Calculated properties

formula; space group; case; method; result
ZnF2(110); -; top Zn atom (originally bonded to 5 F) carrying 1 CH3COO (the surface has 1 F fewer), 1.65 nm² cell; r2SCAN+rVV10; "atoms-in-molecules (AIM) Bader charge of Zn 1.51 e; Q_Bader(ligands, total) -0.67 e; outward shift of the Zn atom 0.15 Å; shortest bond length between the Zn atom and the surface 2.04 Å; number of bonds still linking the Zn atom to the surface 5"
magnesium aluminate spinel; Fd-3m; Zn incorporated on the Al sublattice; r2SCAN; Q_Bader(Zn), q = -1 1.34 e